{"compound": "Sr2Au", "space_group": "No. 225", "system": "on the lattice of Sr2Ir", "method": "N12", "density of states within about 0.2 eV of the Fermi level [states/eV per atom]": 0.960, "mean Fermi velocity [10⁵ m/s]": 4.074}
{"compound": "BaSr3Zn2", "space_group": "P4mm", "system": "+2% uniaxial strain along [001], other dimensions held", "method": "GGA-PBEsol", "density of states within about 0.2 eV of the Fermi level [states/eV per atom]": 0.817, "energy relative to the unstrained cell [meV/atom]": 1.564, "uniaxial stress, positive in tension [GPa]": 0.653}
{"compound": "HfTi2Cr", "space_group": "No. 71", "method": "LDA", "density of states within about 0.2 eV of the Fermi level [states/eV per atom]": 1.163, "mean Fermi velocity [10⁵ m/s]": 2.680}
{"compound": "MgSc3O", "space_group": "Pm-3m", "system": "+4.5% shear strain between [110] and [001]", "method": "GGA-PBEsol", "density of states within about 0.2 eV of the Fermi level [states/eV per atom]": 0.576, "energy relative to the unstrained cell [meV/atom]": 8.493, "shear stress [GPa]": 3.424}
{"compound": "PbZnSnS3", "space_group": "P3m1", "method": "r²SCAN", "density of states within about 0.2 eV of the Fermi level [states/eV per atom]": 0.034}
{"compound": "Cu3Sn", "space_group": "No. 194", "system": "+1.5% shear strain between [1-100] and [11-20]", "method": "GGA-PBEsol", "remark": "doubtful", "density of states within about 0.2 eV of the Fermi level [states/eV per atom]": 0.286}
{"compound": "IrGa", "space_group": "No. 194", "method": "rSCAN", "density of states within about 0.2 eV of the Fermi level [states/eV per atom]": 0.203, "mean Fermi velocity [10⁵ m/s]": 5.787}
{"compound": "CaZnSi2", "space_group": "R-3m", "system": "on the lattice of CaZnGa2", "method": "r²SCAN", "density of states within about 0.2 eV of the Fermi level [states/eV per atom]": 0.385, "mean Fermi velocity [10⁵ m/s]": 6.770, "Drude plasma energy (mean over directions) [eV]": 6.156, "Drude plasma energy (in the basal plane) [eV]": 7.190, "Drude plasma energy (along c) [eV]": 3.208, "resistivity times mean free path, ρλ (mean over directions) [10⁻¹⁶ Ω m²]": 12.26}
{"compound": "LaZnAl", "space_group": "No. 44", "system": "+1% biaxial strain in the (001) plane", "method": "HSE", "density of states within about 0.2 eV of the Fermi level [states/eV per atom]": 0.330, "energy relative to the unstrained cell [meV/atom]": 1.655, "mean in-plane stress, positive in tension [GPa]": 1.182}
{"compound": "TaInS2", "space_group": "P-6m2", "system": "+2.4% uniaxial strain along [0001]", "method": "LDA (VWN)", "density of states within about 0.2 eV of the Fermi level [states/eV per atom]": 0.386, "mean Fermi velocity [10⁵ m/s]": 4.980}
{"compound": "Ni2GaSi", "space_group": "No. 194", "method": "HISS", "density of states within about 0.2 eV of the Fermi level [states/eV per atom]": 0.217}
{"compound": "YRhNi", "space_group": "No. 74", "method": "HISS", "density of states within about 0.2 eV of the Fermi level [states/eV per atom]": 0.691}